Computed values

[TASK] Ca3CrN3 (space group Cmcm), neutral Ca vacancy (site 1 of 2), 28-atom cell: density of states within about 0.4 eV of the Fermi level = 0.205 states/eV per atom, spin polarisation near the Fermi level = 59.68 %, net spin moment of the cell = 2 μB
[DFT-HSE06] Rh-Ni-Al compound Rh2Ni5Al7 (space group P2/m), neutral Rh on the Al site (site 4 of 4), 28-atom cell: density of states within about 0.4 eV of the Fermi level = 0.347 states/eV per atom
[rev-vdW-DF2] Mg-Hf-Pt compound Mg2HfPt3 (space group P-3m1): density of states within about 0.4 eV of the Fermi level = 0.476 states/eV per atom
[HISS] Y-Au compound YAu3 (space group Pmmn), substitutional Zn on the Au site (site 1 of 2), 1 in 24: density of states within about 0.4 eV of the Fermi level = 0.297 states/eV per atom
[r2SCAN+rVV10] Sn4Ge5Si7 (space group Cm), substitutional Pb on the Si site (site 1 of 7), 1 in 14: density of states within about 0.4 eV of the Fermi level = 0.073 states/eV per atom
[DFT-r2SCAN] Mn-Ga compound MnGa5 (space group I4/mcm), substitutional Ge on the Ga site (9-fold site), 1 in 20: density of states within about 0.4 eV of the Fermi level = 0.426 states/eV per atom, spin polarisation near the Fermi level = -48.13 %, largest spin moment on one atom = 2.801 μB
[DFT-PBEsol] CaLaPt2Ni6B2 (space group P6/mmm), neutral La-on-Pt antisite, 36-atom cell: density of states within about 0.4 eV of the Fermi level = 0.409 states/eV per atom
[DFT-PBEsol] lanthanum bismuth ruthenium oxide LaBiRu2O6 (space group R3), neutral Ru vacancy (site 2 of 2), 30-atom cell (remark: doubtful: the average over energy may be far from the value at the Fermi level itself, and can even change the other way): density of states within about 0.4 eV of the Fermi level = 0.698 states/eV per atom
[DFT-PBEsol] calcium lanthanum selenide CaLa3Se4 (space group Cmmm), substitutional I on the Se site (next to 2 Ca and 4 La), 1 in 16: density of states within about 0.4 eV of the Fermi level = 0.538 states/eV per atom
[DFT-PBEsol] In2AlAs3 (space group P-3m1), neutral As vacancy (next to 6 In), 24-atom cell (remark: doubtful): density of states within about 0.4 eV of the Fermi level = 0.372 states/eV per atom
[DFT-r2SCAN] Ge3Si4C3 (space group Cm): density of states within about 0.4 eV of the Fermi level = 0.118 states/eV per atom
[rVV10] MoReS3Te (space group Pm): density of states within about 0.4 eV of the Fermi level = 0.466 states/eV per atom
[DFT-r2SCAN] Ni-In compound NiIn6 (space group P4/mmm), substitutional Pb on the In site (site 3 of 3), 1 in 24: density of states within about 0.4 eV of the Fermi level = 0.480 states/eV per atom
[DFT-r2SCAN] Ni-Cu-Al compound NiCu2Al (space group P4/mmm), substitutional Zn on the Al site, 25% Zn: density of states within about 0.4 eV of the Fermi level = 0.361 states/eV per atom
[DFT-PBEsol] yttrium gallium nitride Y4GaN3 (space group P6_3/mmc): density of states within about 0.4 eV of the Fermi level = 0.318 states/eV per atom
[AM05] Nb-Cu compound Nb3Cu2 (space group I4/mmm), substitutional Hf on the Nb site (next to 2 Cu and 12 Nb), 1 in 15: density of states within about 0.4 eV of the Fermi level = 0.656 states/eV per atom